We ran r²SCAN+rVV10 on the BiHfSr2O6(010) surface (P21/c) (6.0 Å slab) (remark: doubtful: a missing or small moment may come from starting with too little spin, or none) and found that its mean density of states in a window of roughly ±0.2 eV centred on E_F is 0.378 states/eV per atom.
When the point defect Te_S^0 (site 2 of 7) in VW3S7Te (P3m1) (36-atom cell, chemical potentials of the pure elements) is calculated with MS0 (remark: doubtful: it includes the strain energy of another functional's geometry), the formation energy is 1.41 eV.